Simulation summary

With DFT-r2SCAN, we obtain for Cu8Ti2Pt (C2/m) an atomic volume of 12.8 A^3/atom. With DFT-r2SCAN, we obtain for a sheet of Ga4Se3S (Cm) (2 layers) (remark: doubtful) an ionization potential (IP) of 5.90 eV. Calculations on a Na_Hf center in hafnium tritelluride (P2₁/m, #11) (site fraction 1/8) with DFT-HSE06 (remark: doubtful: it includes the strain energy of another functional's geometry) yield a substitution energy E_sub of 2.92 eV. With DFT-r2SCAN, we obtain for W₃TaS₂Se₆ (Pmm2, #25) a density of states N(E) averaged over approximately E_F ± 0.4 eV of 0.303 states/eV per atom. With HSE12, we obtain for SrCaPd2Ag2 (Imm2) an atomic volume of 21.5 A^3/atom. Calculations on Sr2CdPAs (Cmc21) with r²SCAN+D4 yield an electron effective mass m* of 0.17 m₀. Calculations on a (112̄0)-oriented surface of Al₄InAsSb₄ (R3m, #160) (6.5 Å thick film) with DFT-HSE06 yield a surface energy γ of 0.58 J m-2. Calculations on a Si_Sn center in SnRh₅YP₂ (P4/mmm, #123) (site fraction 1/4) with DFT-r2SCAN yield a substitution energy E_sub of 0.43 eV.